Computed values

bixbyite O3Sc2, Ar_i center by DFT-r2SCAN (remark: this charge state isn't settled) -> nearest-neighbor Ar-O distance (charge state -2) 2.37 angstrom
rhombohedral LiNbO3 (space group R3c), Ar_i center by DFT-r2SCAN (remark: the guest may have taken a host atom's site; this charge state isn't settled) -> nearest-neighbor Ar-O distance (charge state -1) 2.40 angstrom